{"compound": "Y3Ir8Zn", "space_group": "R3m", "method": "r2SCAN", "resistivity times mean free path along worst axis [×10⁻¹⁶ Ω m²]": 19.1}
{"compound": "Cr4GeAsN2", "space_group": "P-6m2", "method": "r2SCAN", "resistivity times mean free path along worst axis [×10⁻¹⁶ Ω m²]": 288}